MnS (100)/LaN (100) interface by r2SCAN+rVV10 with HSE06 band edges => valence band lineup (MnS measured from LaN) 0.45 eV, conduction band lineup (MnS measured from LaN) 2.63 eV
Sb_Si at the TiSi(010)/Si(110) interface, 1.59·10¹⁴ at./cm² by HSE06 (remark: an idealized interface; the same calculation in r2SCAN failed its lab check) => change in n-type Schottky barrier height (doped − undoped) -0.01 eV